Simulation summary

| Compound | System | Theory | Remark | Segregation energy from the film's middle (negative if favorable) [eV per Be] |
|---|---|---|---|---|
| freestanding (0001)-oriented film of wurtzite ZnO (P63mc, 7 cation layers thick) | 2×2 cell, with 2 × (OH⁻ added on the positive face and H⁺ added on the negative face), doped with 1 Be for Zn per 36 Å² cell, dopants in the outermost cation layer at the polarization's positive face | r2SCAN on r2SCAN+rVV10 geometries | the same calculation in r2SCAN+rVV10 missed its lab check | -0.220 |
| unsupported (101) nanosheet comprising 6 cationic layers of t-Hf0.5Zr0.5O2 (P42/nmc) | indexed on a 3.6 × 3.6 × 5.2 Å cell, Hf and Zr in alternate planes, bare, doped with 1 Be for Hf and 1 O vacancy per 45 Å² cell, dopants in the second cation layer | PBEsol on r2SCAN+rVV10 geometries | the same calculation in r2SCAN+rVV10 missed its lab check; the doped film is only metastable; the doped film is only metastable with the dopants in the middle; includes a rearrangement of a face with the dopants in the middle | -0.939 |